Task: estimate the DFT-r2SCAN result for Co5V4 [I4/mmm].
Answer: electronic DOS in a window of about ±0.4 eV centered on the Fermi energy 1.074 states/eV per atom